Computed values

Q: What does HSE06 give for GaAlAsP [#160]?
A: The lattice thermal conductivity along a at 300 K by the Boltzmann equation in HSE06 is 53.29 W/(m K), the lattice thermal conductivity along b at 300 K by the Boltzmann equation in HSE06 is 53.29 W/(m K), the lattice thermal conductivity along c at 300 K by the Boltzmann equation in HSE06 is 46.96 W/(m K), the free path beyond which half of the heat is carried at 300 K by the Boltzmann equation in HSE06 is 295.1 nm, the mean lattice thermal conductivity with one isotope of each element at 300 K by the Boltzmann equation in HSE06 is 52.58 W/(m K) and the share of the heat-carrying phonons' scattering that is by four-phonon collisions at 300 K by the Boltzmann equation in HSE06 is 8.0 %.